hexagonal CrH (space group P63/mmc) by PBE => net magnetic moment 0.00 μB per atom
Cs₂O (space group P2₁/c, #14) by r2SCAN => net magnetic moment 0.00 μB per atom
RbAgCuF₆ (space group C2/c, #15) by r2SCAN+rVV10 => net magnetic moment 0.00 μB per atom
K₃Cr₄F₁₂ (space group Pmm2, #25) by r2SCAN+U => net magnetic moment 0.79 μB per atom
PtSnBr6 (space group R-3) by vdW-DF-cx => net magnetic moment 0.00 μB per atom
SrAs (space group P-62m, #189) by HSEsol => net magnetic moment 0.00 μB per atom
VCo6Be16 (space group Fd-3m) by r2SCAN (remark: the magnetic order is undecided) => net magnetic moment 0.26 μB per atom
RbMn3Co2In6 (space group P6/mmm) by r2SCAN => net magnetic moment 0.00 μB per atom